First-principles data

Formula	Space group	Method	Energy of mixing from KAg3Se2 and TlAg3Se2 in the C2/m structure [meV/atom]
monoclinic KTlAg6Se4	Cm, #8	PBE	-0.565